Simulation summary

Fe3NiO4 (Pmmm), -1% biaxial strain in the (001) plane by DFT (PBEsol) → volume per atom 9.4 Å3/atom
cubic Sc2O3 (Ia-3) by DFT (PBEsol) (remark: doubtful) → hole eff. mass (directional harmonic avg.) 1.613 m0
cinnabar mercury(II) telluride, 2 GPa by DFT (r2SCAN) → volumetric change -8.145 %
Co2ZnO3 (C2/m), no spin by DFT (PBEsol) → density of states N(E) averaged over approximately E<sub>F</sub> ± 0.4 eV 1.129 states/eV per atom
MoWSe<sub>4</sub>, two-dimensional structure by GFN1-xTB (tight binding) → CBM effective mass 0.58 m0
double perovskite barium yttrium niobate, uniaxially strained by -4.5% along [111] by MACE-MPA-0 (machine-learned potential) → lowest zone-centre optic mode frequency (negative when imaginary) -107.5 1/cm
tin(IV) oxide (SnO<sub>2</sub>), two-dimensional structure, uniaxially strained in-plane by +2%, normal to a shortest lattice vector by rSCAN → CBM effective mass 0.34 m0
HfS2 (P-3m1), on the lattice of NbS2 by LDA (VWN) → calculated E<sub>g</sub> 0.00 eV; vs measured: unstrained HfS2 (C6): band gap 1.96 eV (indirect)
NbP (I41md), -3% biaxial strain in the (001) plane, other dimensions held by DFT (PBE) → average nearest-neighbor distance ⟨d<sub>NN</sub>⟩ 2.487 Å, minimum first-shell distance around P 2.487 Å, longest P–X distance (X = first-shell neighbor) 2.494 Å
Na<sub>6</sub>S<sub>5</sub>O (P31m, #157), +2.4% biaxial strain parallel to (0001) by mBJ → CBM effective mass 0.42 m0
InFeO<sub>2</sub>Cl<sub>2</sub>, two-dimensional structure by DFT-LDA → net spin moment 0.74 μ_B/atom
Zn2AsBr (R3m) by PET-OMAD-S (machine-learned potential) → volume per atom 24.9 Å3/atom